Computed values

Cl3 Cs1 Ni1 (11-20) (P63/mmc), 10.6 Å thick film / vdW-DF2 / ionization potential 5.3 eV
Co3 Ge1 Pd1 Si3 (R3) / PET-OMat-S (machine-learned potential) / shear modulus (Hill average) 71.71 GPa / Young's modulus (Hill average) 190.1 GPa / elastic constant C11 276.6 GPa / elastic constant C12 132.9 GPa / elastic constant C13 129.0 GPa / elastic constant C33 297.4 GPa